First-principles data

crystal; space group; method; a [Å]; c-axis lattice parameter [Å]; density [g/cm³]; average nearest-neighbor distance [Å]; distance from cadmium to the closest atom in its first coordination shell [Å]; distance from Cd to its farthest first-shell neighbor [Å]
SrCdBiF; P4/nmm, no. 129; HSE06 hybrid DFT; 4.531; 9.691; 7.146; 2.778; 2.986; 3.204